{"formula": "Y2Ru", "sg": "Pnma", "xc": "DFT-r2SCAN", "ΔHf [eV/atom]": -0.28}